With PET-MAD-S 1.6 (machine-learned potential), we obtain for Mo substituting for Ta in TaNb4N5 [P-6m2] (1 in 4) a substitution energy of 1.8 eV.

Calculations on Hg incorporated on the Al sublattice in zinc-blende AlP (site fraction 1/27) with DFT (PBE) yield a substitution energy of 2.6 eV.

Calculations on P incorporated on the Ge sublattice (next to 4 Ge) in ordered Si0.5Ge0.5 [R-3m] (site fraction 1/16) with PET-OMAD-S (machine-learned potential) yield a substitution energy of 0.3 eV.

Calculations on H substituting for O (site 3 of 3) in TiO2 [C2221] (1 in 24) with DFT (PBE) yield a substitution energy of 5.3 eV.